Calculated properties

Compound & Case & Method & Remark & Adiabatic ionization energy (the cation is in loosely held pieces) [eV] \\
\hline
gaseous NbCl5(AsH3) & name: (arsine)pentachloroniobium & PBE0-D3(BJ)//ωB97X-D3(BJ) & not checked against measurements; DFT may falsely share the charge between the ion's pieces & 9.06 \\